Calculated properties

At the r2SCAN level, In2B3As4Sb [Cm] shows an E_f of 0.1 eV atom⁻¹.
According to HSE06, C2 V2 Zr1 [No. 71] has a Debye temperature ΘD from the average sound velocity of 730.1 K.